Calculated properties

Formula, Space group, Functional, Result
rhombohedral La6FeRuBi2, R3m, PET-OMat-S (machine-learned potential), highest zone-center phonon frequency of the computed cell 186.9 cm^-1
W2Mo2SSe7, P3m1, HSE06, theoretical Eg (direct) 1.047 eV